Computed values

Crystal	Symmetry	System	Functional	Remark	Result
FeCo2Ga3	P4/mmm	+1% biaxial strain in the (001) plane	SevenNet-0 (machine-learned potential)	-	volume per atom 12.2 Å^3/atom
cubic MoCl3	Pm-3m, no. 221	at 1.5 gigapascals	DFT-PBEsol	doubtful	k (193 nm) 1.058